Calculated properties

Crystal & System & Functional & Remark & Result \\
\hline
neutral La atom interacting with a neutral Re atom in vacuum & lowest electronic state found, relative to the separate atoms & scalar-relativistic PBE0 & not checked against measurements & pair interaction energy at an interatomic distance of 0.4 Å 8842.3 eV; pair interaction energy at an interatomic distance of 0.45 Å 6132.8 eV; pair interaction energy at an interatomic distance of 0.5 Å 4405.6 eV; pair interaction energy at an interatomic distance of 0.6 Å 2419.5 eV; pair interaction energy at an interatomic distance of 0.7 Å 1384.0 eV; pair interaction energy at an interatomic distance of 0.8 Å 819.7 eV \\
neutral Re atom interacting with a neutral Ir atom in vacuum & lowest electronic state found, relative to the separate atoms & scalar-relativistic CCSD(T) & not checked against measurements & pair interaction energy at an interatomic distance of 0.45 Å 7595.8 eV; pair interaction energy at an interatomic distance of 0.5 Å 5336.6 eV \\
neutral Lu atom interacting with a neutral Hg atom in vacuum & lowest electronic state found, relative to the separate atoms & scalar-relativistic ωB97M-V & not checked against measurements & pair interaction energy at an interatomic distance of 1 Å 308.0 eV; pair interaction energy at an interatomic distance of 1.1 Å 194.2 eV; pair interaction energy at an interatomic distance of 1.2 Å 125.3 eV; pair interaction energy at an interatomic distance of 1.3 Å 82.31 eV; pair interaction energy at an interatomic distance of 1.4 Å 54.88 eV; pair interaction energy at an interatomic distance of 1.5 Å 37.05 eV \\
neutral Lu atom interacting with a neutral Pb atom in vacuum & lowest electronic state found, relative to the separate atoms & scalar-relativistic PBE0 & not checked against measurements; lacks spin-orbit coupling, which matters here & pair interaction energy at an interatomic distance of 2 Å 4.831 eV; pair interaction energy at an interatomic distance of 2.2 Å 0.995 eV; pair interaction energy at an interatomic distance of 2.4 Å -0.834 eV; pair interaction energy at an interatomic distance of 2.6 Å -1.699 eV \\